Computed values

Hf4InC2As (P-6m2) by MACE-MPA-0 (machine-learned potential) → single-crystal elastic constant C44 97.38 GPa, Poisson's ratio (Voigt–Reuss–Hill average) 0.256, longitudinal wave velocity of the polycrystalline aggregate 4.764 km/s, isotropic aggregate V_S 2.727 km/s, Debye temperature (elastic) 352.0 K
Mg4AgAl (No. 97) by PET-OMAD-S (machine-learned potential) → single-crystal elastic constant C44 24.50 GPa, Poisson's ratio (Voigt–Reuss–Hill average) 0.335, longitudinal wave velocity of the polycrystalline aggregate 4.895 km/s, isotropic aggregate V_S 2.438 km/s, Debye temperature (elastic) 297.8 K
Y2Zn (No. 140) by MACE-MPA-0 (machine-learned potential) → single-crystal elastic constant C44 21.42 GPa, Poisson's ratio (Voigt–Reuss–Hill average) 0.343
Ni5SiAs (No. 123) by PET-OMat-S (machine-learned potential) → single-crystal elastic constant C44 103.4 GPa, Poisson's ratio (Voigt–Reuss–Hill average) 0.321, longitudinal wave velocity of the polycrystalline aggregate 5.949 km/s, isotropic aggregate V_S 3.054 km/s, Debye temperature (elastic) 446.5 K
HfGeSe (P4/nmm) by DFT (PBEsol) → single-crystal elastic constant C44 85.19 GPa, Poisson's ratio (Voigt–Reuss–Hill average) 0.234, longitudinal wave velocity of the polycrystalline aggregate 4.786 km/s, isotropic aggregate V_S 2.819 km/s, Debye temperature (elastic) 353.1 K
LiHfIrSi (F-43m) by DFT (PBEsol) → single-crystal elastic constant C44 112.8 GPa, Poisson's ratio (Voigt–Reuss–Hill average) 0.296, longitudinal wave velocity of the polycrystalline aggregate 4.978 km/s, isotropic aggregate V_S 2.678 km/s, Debye temperature (elastic) 365.8 K
Cd2GeSe4 (No. 82) by PET-MAD-S 1.6 (machine-learned potential) → single-crystal elastic constant C44 21.47 GPa, Poisson's ratio (Voigt–Reuss–Hill average) 0.284, longitudinal wave velocity of the polycrystalline aggregate 3.237 km/s, isotropic aggregate V_S 1.778 km/s, Debye temperature (elastic) 196.3 K
Nb2TaMo (No. 225) by DFT (PBEsol) → single-crystal elastic constant C44 36.68 GPa, ħω_p (directional average) 8.623 eV, direction-averaged ρλ 4.888 10⁻¹⁶ Ω m², Poisson's ratio (Voigt–Reuss–Hill average) 0.390, longitudinal wave velocity of the polycrystalline aggregate 4.943 km/s, isotropic aggregate V_S 2.099 km/s
CaCr2As2 (No. 164) by PET-OMat-S (machine-learned potential) (remark: not the ground state) → single-crystal elastic constant C44 38.23 GPa, Poisson's ratio (Voigt–Reuss–Hill average) 0.249, longitudinal wave velocity of the polycrystalline aggregate 4.358 km/s, isotropic aggregate V_S 2.518 km/s, Debye temperature (elastic) 299.1 K
Sc2RuZn2 (No. 139) by DFT (PBEsol) → single-crystal elastic constant C44 65.56 GPa, ħω_p (directional average) 4.388 eV, intraband plasma frequency ω_p (E ∥ ab) 3.710 eV, unscreened plasma frequency along c 5.498 eV, direction-averaged ρλ 17.52 10⁻¹⁶ Ω m², (ρλ)_ab 25.23 10⁻¹⁶ Ω m²
Li3NbTe4 (No. 215) by DFT (PBEsol) → single-crystal elastic constant C44 1.05 GPa, Poisson's ratio (Voigt–Reuss–Hill average) 0.329
YCuOSe (P4/nmm) by SevenNet-l3i5 (machine-learned potential) → single-crystal elastic constant C44 12.12 GPa, Poisson's ratio (Voigt–Reuss–Hill average) 0.366, longitudinal wave velocity of the polycrystalline aggregate 4.420 km/s, isotropic aggregate V_S 2.032 km/s, Debye temperature (elastic) 266.9 K
CdHgZnSe3 (No. 156) by Stillinger-Weber (force field) → single-crystal elastic constant C44 21.21 GPa, Poisson's ratio (Voigt–Reuss–Hill average) 0.306, longitudinal wave velocity of the polycrystalline aggregate 3.739 km/s, isotropic aggregate V_S 1.975 km/s, Debye temperature (elastic) 221.9 K
CaBeSbH (P3m1) by PET-OMat-S (machine-learned potential) → single-crystal elastic constant C44 33.49 GPa, Poisson's ratio (Voigt–Reuss–Hill average) 0.227, longitudinal wave velocity of the polycrystalline aggregate 4.961 km/s, isotropic aggregate V_S 2.950 km/s, Debye temperature (elastic) 374.9 K
CuGe4SSe4 (No. 160) by PET-OMat-S (machine-learned potential) → single-crystal elastic constant C44 1.03 GPa, Poisson's ratio (Voigt–Reuss–Hill average) 0.378
RhCo4 (R-3m) by PET-OMat-S (machine-learned potential) → single-crystal elastic constant C44 87.07 GPa, Poisson's ratio (Voigt–Reuss–Hill average) 0.255, longitudinal wave velocity of the polycrystalline aggregate 5.706 km/s, isotropic aggregate V_S 3.274 km/s, Debye temperature (elastic) 476.8 K